{"formula": "RbHfON", "sg": "R3m", "xc": "r2SCAN+rVV10", "bulk modulus B0 [GPa]": 119}
{"formula": "Sc3TiAs4", "sg": "R-3m", "xc": "DFT-r2SCAN", "bulk modulus B0 [GPa]": 98}
{"formula": "Ni3B4", "sg": "Immm", "xc": "DFT-PBEsol", "bulk modulus B0 [GPa]": 269}
{"formula": "MnIrTe4", "sg": "P-3m1", "xc": "DFT-PBEsol", "bulk modulus B0 [GPa]": 52}